According to r2SCAN, the (001) surface of LaCuMnSe3 (P21/m) (ending in Se over MnSe) has a surface energy per unit area of 0.4 J/m2.
At the PBE0 level, the Mg_Zn–N_O complex in InGaZnO4 (IGZO) (P2/m) (ordered arrangement of the alloy atoms) (remark: Mg_Zn–N_O(+5) has rearranged away from the named sites; Mg_Zn–N_O(+5) may not be converged; Mg_Zn–N_O(+4) has rearranged away from the named sites; Mg_Zn–N_O(+4) may not be converged) shows a (+5/+4) level relative to the valence band maximum of 0.69 eV.
According to r2SCAN+rVV10 with HSE06 band edges, Mo vacancy in 3R-MoSe2 (R3m) (in the growth that favours it most) has a formation energy for EF in the middle of the band gap of 3.40 eV.
According to HSE06, the (100) face of BaSr3Ti4O12 (I4mm) (terminated by BaSr3O4 over Ti4O8, from the bulk band edges) has a valence band maximum below the vacuum level of 4.2 eV.